First-principles data

RPBE//r²SCAN+rVV10 predicts that the etch step *Ga + *SbH2 + HBr(g) → *Ga-Br + SbH3(g) (HBr turning SbH2 into SbH3; once the site has reacted with 2 HBr) on bare GaSb(110) (1.58 nm² cell) (remark: not checked against measurements; a better way to the gas may need less) has a desorption energy of the gaseous product of -0.30 eV.
HSE06-D3(BJ)//r²SCAN+rVV10 with a ωB97M-V cluster correction predicts that the etch step (*O)2SiF2 + HCl(g) + NH3(g) → (*O)SiClF2 + *OH + NH3(g) (HCl breaking the Si-O back bond, with NH3 as the proton's relay; once the site has reacted with 1 HF) on α-cristobalite SiO<sub>2</sub>(101) slab terminated by 4.9 single Si–OH groups per nm² of surface (A<sub>cell</sub> = 1.63 nm²) (remark: not checked against measurements; a better way to the gas may need less) has a desorption energy of the gaseous product of 0.67 eV.